First-principles data

Q: What does r2SCAN give for an O atom (bonded to 3 In and 1 Zn; 2.26 Å from the defect) at interstitial H (charge +1; as a hydroxyl; nearest metals In at 2.5 Å, In at 2.5 Å, In at 2.6 Å, In at 2.7 Å and In at 3.5 Å) in amorphous In-Zn oxide (In:Zn = 1:2) (remark: such values missed their lab check; a learned potential made the glass; includes a lasting rearrangement of the glass)?
A: The quadrupole coupling C_Q of ¹⁷O is -2.51 MHz and the field-gradient asymmetry η is 0.44.

Task: estimate the r2SCAN+rVV10//rev-vdW-DF2 result for the SiBrCl* → SiBr* + Cl* step on ZrSi2(021) with Si termination and axes c < a < b (remark: the same calculation in rev-vdW-DF2 missed its lab check; the saddle is mainly another motion than the bond's breaking).
Answer: activation barrier from the adsorbed reactant 0.34 eV

Q: What does LAK with a full core hole on r2SCAN geometries give for an O atom (neighbours Ga at 1.83 Å (which has 3 O), In at 2.03 Å (5 O), Zn at 2.10 Å (4 O); 3.14 Å from the defect) at an O vacancy (charge 0; the missing O was bonded to 1 In, 1 Ga and 1 Zn; nearest metals In at 1.6 Å, Ga at 1.7 Å, Zn at 1.8 Å, In at 3.7 Å and Zn at 4.0 Å) in InGaZnO4 in a low-density amorphous state at 4.75 g/cm³ (spectrum broadened by 1 eV, photon energies calibrated using the experimental ZnO peak) (remark: not checked against measurements; a learned potential made the glass)?
A: The peak cross-section of the O K-edge absorption (1st of 3 peaks) is 0.47 Mb, the peak cross-section of the O K-edge absorption (2nd of 3 peaks) is 0.99 Mb and the peak cross-section of the O K-edge absorption (3rd of 3 peaks) is 0.62 Mb.

Q: What does HSE06 give for a Ga_{As}-N_{As} pair in zinc-blende GaAs (charge -1, spin 1/2, about C1 symmetry, nucleus: Ga with 3 As at 2.44 to 2.48 Å and 1 Ga at 2.50 Å, 2.5 Å from the atom with the most spin) (remark: the isotropic part lacks core polarization)?
A: The isotropic ⁶⁹Ga hyperfine coupling a is 475 MHz and the axial ⁶⁹Ga hyperfine coupling b (A∥ = a + 2b) is 58.1 MHz.

Task: estimate the ωB97M-V/SMD//B3LYP-D4 with no outer waters result for aqueous [ReO3(C6H5O2)(H2O)] (distorted octahedral, singlet, ligand bound by 1 phenolic O and 1 phenolic OH, protonated at coordinated phenolic O; ligand, in any protonation state: catecholate).
Answer: HOMO energy -8.576 eV, LUMO energy (may be a diffuse state) -0.497 eV, continuum solvation energy -119.8 kJ/mol and dipole moment 12.02 D

Task: estimate the DD-PBE0 on HSE06 geometries result for a Cl_{C}-F_{i} pair in 4H-SiC (4H polytype, charge +1, spin 1/2, on the hexagonal site of C, about C1 symmetry, nucleus: Cl with 4 Si at 2.06 to 2.55 Å and 1 F at 2.18 Å, part of the defect, 2.55 Å from the atom with the most spin).
Answer: quadrupole coupling eQVzz/h of ³⁵Cl -16.9 MHz and net spin on the atom (in its Voronoi cell) 0.023 electrons

Q: What does RPBE//rev-vdW-DF2 give for RuF5 on Al-precovered Ru(0001) (13.8 Al/nm²) (cell cross-section 1.02 nm^2) (remark: the same calculation in rev-vdW-DF2 missed its lab check on clean surfaces; an adsorbed state may be short-lived; it may split as it lands)?
A: The adsorption energy (negative if bound) is -5.32 eV and the change in adsorption energy from the clean surface (positive if weaker) is -2.50 eV.

Q: What does HSE06 give for wurtzite-type Zn0.67Mg0.33O containing 4.17 at.% substitutional selenium on an anion basis (fully relaxed, single Zn32Mg16O46Se2 SQS, single domain) (remark: not checked against measurements)?
A: The elastic constant C11 is 199 GPa, the elastic constant C12 is 108 GPa, the elastic constant C13 is 95 GPa, the elastic constant C33 is 188 GPa and the elastic constant C44 is 46 GPa.

Q: What does r2SCAN on r2SCAN+rVV10 geometries give for intact adsorbed AlH3(NMe3) on hydroxylated α-Al2O3(0001) surface with 15.3 bridging OH groups per nm² (0.73 nm⁻² coverage)?
A: The shift of the vacuum level by the adsorbate (relative to the adsorbate-free surface) is -0.32 eV.

Task: estimate the harmonic transition-state theory on optB88-vdW//rev-vdW-DF2 result for the reaction Ir(EtCp)(chd)* → Ir(chd)* + (EtCp)* on Ir(111) precovered with 5.6 NH per nm² (1.61 nm² cell, chd: 1,3-cyclohexadiene) (remark: the same calculation in rev-vdW-DF2 missed its lab check on clean surfaces' barriers; counts from the reactant's rearranged layer; the top may be too high, as its layer is in a higher form than the reactant's; the search may have missed a lower arrangement of the layer; the path may rise further; only an estimate, as no saddle converged; may be too fast, as any rise to the separated fragments isn't counted).
Answer: log10 of the reaction probability per collision from the gas (300 °C, if the layer doesn't block it) -8.8

Q: What does r2SCAN give for a Ga atom (neighbours O at 1.82, 1.88 and 1.92 Å; H at 1.54 Å; nearest metal Ga at 3.15 Å; 1.54 Å from the defect) at an O vacancy holding one H (charge -1; as H on metal; the missing O was bonded to 3 Ga; nearest metals Ga at 1.7 Å, Ga at 1.9 Å, Ga at 2.1 Å, Ga at 3.1 Å and Ga at 3.3 Å) in amorphous form of Ga2O3 (remark: not checked against measurements; a learned potential made the glass; metals trap two of the electrons; includes a lasting rearrangement of the glass; without the cell's charged background, about 0.2 eV higher per unit of positive charge; with the core hole its sign may differ)?
A: The initial-state Ga 1s binding-energy shift (relative to its element's mean in the defect-free film) is -0.18 eV and the initial-state Ga 1s binding-energy shift (relative to the same atom without the defect) is -0.17 eV.

Q: What does r2SCAN+rVV10 give for monoclinic (P21/c) ZrO2 with La on 6.25% of the cation sites and Cl on 3.12% of the anion sites (stress-free, one quasi-random Zr30La2O62Cl2 cell) (remark: not checked against measurements)?
A: The mean optical permittivity is 4.95.

Q: What does HSE06 ΔSCF on r2SCAN+rVV10 geometries give for an F atom (bonded to H, and to Zr of the surface; donating an H bond to O) of intact adsorbed HF on hydroxylated m-ZrO2(-111) slab with 4.5 bridge-bonded OH per nm² of surface (0.75 nm⁻² coverage) (remark: not checked against measurements; at best metastable, as a reacted form is lower)?
A: The core-level F 1s binding-energy shift (relative to F bonded to H in gaseous HF) is -4.12 eV.

Q: What does G0W0@ωB97X-D3(BJ)//ωB97X-D3(BJ) give for gaseous WMe4 (name: tetramethyltungsten) (remark: not checked against measurements)?
A: The binding energy of occupied level 7 (counted from the highest, with levels of like energy grouped) is 13.9 eV and the binding energy of occupied level 8 (counted from the highest, with levels of like energy grouped) is 21.6 eV.

Task: estimate the r2SCAN+rVV10 result for the reaction H2 → H* + H* (dissociative adsorption) on unpassivated GaN(10-10) surface (periodic surface cell, 0.99 nm²) (remark: this method missed its lab check on barriers).
Answer: activation barrier (from the adsorbed state) 0.10 eV, transition-state energy (relative to the separated reactants) -0.08 eV, reverse barrier 1.37 eV and overall barrier (largest rise from any state to a later one) 0.10 eV

Task: estimate the PW6B95-D3(BJ)//ωB97X-D3(BJ) result for the gas-phase protolysis Sc(MeCp)3 + HI → Sc(MeCp)2I + MeCpH (MeCpH: 1-methylcyclopentadiene) (remark: the same calculation in ωB97M-V missed its lab check on activation energies).
Answer: activation enthalpy at 298 K (from separated reactants, singlet path) 2.2 kJ/mol

Q: What does optB88-vdW on rev-vdW-DF2 geometries give for an ordered monolayer of the alcohol C4H10O (R-OH → RO* + ½ H2, R = butyl) on bare Rh(111) surface (packing density 4.6 molecules/nm², 2 per supercell) (remark: this kind of calculation missed its lab check; such changes were mostly too negative; noisy by about 0.05 eV)?
A: The change in work function on coating is -1.79 eV.

Task: estimate the PBEsol result for the band of the Hf-O stretch of OH bonded to Hf (mixed with the torsion of OH bonded to Hf; one mode per cell) at the reacting site before the step O-H* + GaEt3 → O-GaEt2* + C2H6 on hydroxylated monoclinic HfO2(-111) with terminal and bridging OH densities of 2.3 and 2.3 nm⁻² respectively (supercell cross-section 1.3 nm²) (remark: not checked against measurements).
Answer: infrared intensity (per cell, field normal to the surface) 29 km/mol

Task: estimate the ωB97M-V/SMD//B3LYP-D4 result for the aqueous oxidation of the Si-C bond of SiF3-CH2SiH3 (a cluster model of SiC or SiCO) by H2O2 (3 further explicit waters, etchant at 1 mol/L, multistep oxidation) (remark: this method missed its lab check).
Answer: Gibbs energy of the reactant complex relative to the separated reactants (25 °C) 31.3 kJ/mol, Gibbs energy of the intermediate relative to the separated reactants (adduct, 25 °C) 50.7 kJ/mol and Gibbs energy of the product complex relative to the separated reactants (25 °C) -281.1 kJ/mol

Task: estimate the r2SCAN result for a Ga atom (neighbours O at 1.82, 1.82, 1.85 and 1.88 Å; nearest metal Zn at 2.95 Å; 2.29 Å from the defect) at interstitial H (charge +1; as a hydroxyl; nearest metals Ga at 2.3 Å, Ga at 2.5 Å, Ga at 2.5 Å, Ga at 2.9 Å and Zn at 3.0 Å) in amorphous In-Ga-Zn-O (In:Ga:Zn = 2:3:1) (remark: such values missed their lab check; a learned potential made the glass; includes a lasting rearrangement of the glass).
Answer: quadrupole coupling C_Q of ⁷¹Ga -19.6 MHz and field-gradient asymmetry η 0.41

Task: estimate the r2SCAN-D4/SMD//B3LYP-D4 result for the aqueous reaction of the HF2⁻ ion with Hf(OH)3-NH2 (a model cluster for the oxidised surface of hafnium nitride) that breaks the Hf–N bond (pathway with the entering group first bound to the metal, at 1 M etchant with 3 more explicit waters) (remark: this method missed its lab check; includes the metal's uptake of water; the metal may hold too few waters).
Answer: Gibbs energy of the reactant complex relative to the separated reactants (25 °C) -116.4 kJ/mol, Gibbs energy of the first transition state relative to the separated reactants (Hf-F forms, 25 °C) -84.9 kJ/mol, Gibbs energy of the first intermediate relative to the separated reactants (with the bond whole and a new group other than water on the metal, 25 °C) -152.6 kJ/mol, Gibbs energy of the second transition state relative to the separated reactants (Hf-F forms, 25 °C) -124.2 kJ/mol, Gibbs energy of the second intermediate relative to the separated reactants (with the bond whole and a new group other than water on the metal, 25 °C) -181.9 kJ/mol and Gibbs energy of the third transition state relative to the separated reactants (Hf-N breaks, 25 °C) -132.7 kJ/mol

Task: estimate the PBEsol on rescaled r2SCAN geometries result for an isolated 0.68 nm thick (112) slab of NbAs [#109] (asymmetric slab of 6 atomic layers, ordered H adlayer of 3.2 atoms/nm² on the Nb-terminated top surface, T = 300 K, transport along [11-1]) (remark: not checked against measurements; functionals differ widely on its moments).
Answer: ballistic conductance per width (Fermi level shifted by -0.2 eV) 1.43 G₀/nm, ballistic conductance per width (Fermi level shifted by -0.1 eV) 2.57 G₀/nm, ballistic conductance per width (Fermi level shifted by +0.1 eV) 2.72 G₀/nm and ballistic conductance per width (Fermi level shifted by +0.2 eV) 2.07 G₀/nm

Q: What does PBEsol on HSE06 geometries give for a Mg_{B} center in c-BN (charge +1, spin 1, about C3v symmetry, nucleus: B with 4 N at 1.51 to 1.58 Å, 1.51 Å from the atom with the most spin, mean of 3 alike) (remark: probably depends on the cell's size)?
A: The isotropic ¹¹B hyperfine coupling a is -3.46 MHz, the axial ¹¹B hyperfine coupling b (A∥ = a + 2b) is 0.33 MHz, the quadrupole coupling eQVzz/h of ¹¹B is -0.35 MHz and the net spin on the atom (in its Voronoi cell) is 0.001 electrons.

Q: What does ωB97M-V/SMD//B3LYP-D4 give for Si–Ge bond cleavage in Si(GeH3)(OH)F-GeH3 (a cluster model of SiGe) by HF2⁻ in aqueous solution (microsolvated by 3 extra waters, 1 mol/L etchant, associative route) (remark: this method missed its lab check; the vibrations don't confirm a saddle; ωB97M-V's barriers for Ge and SiGe are far above those from measured etch rates)?
A: The Gibbs energy barrier at 25 °C (largest rise from the reactants or any minimum reached first) is 35.1 kJ/mol, the log10 of the Eyring rate per bond in s⁻¹ (25 °C, 1 mol/L of etchant) is 6.6 and the log10 of the second-order Eyring rate constant per bond in L mol⁻¹ s⁻¹ (25 °C, dilute limit) is 6.6.